PBE run on InAlO3 (R32, #155), Zn_Al center, on 1 of 8 sublattice sites finished: theoretical widest gap near the Fermi level = 2.154 eV, theoretical gap between filled and empty levels = 0.000 eV
PBE run on InGa5S6, atomically thin sheet (remark: doubtful: the cell and its end members may not have kept one structure) finished: energy of mixing from InS and GaS as such sheets = 9.257 meV/atom